crystal  symmetry  method  shear modulus [GPa]  Young's modulus [GPa]
Cr2AlB2  Cmmm  DFT-r2SCAN  183  423